According to HSE06 ΔSCF on r²SCAN geometries, a B_C-V_C pair in 4H-carborundum (4H polytype, charge -1, on the C site with 4 Si at 1.89 Å, atom: B with 4 Si at 1.92 to 1.99 Å, part of the defect) (remark: such values missed their lab check, which had only other elements) has a B 1s XPS chemical shift vs. B on the Si site (q = -1) of -3.43 eV.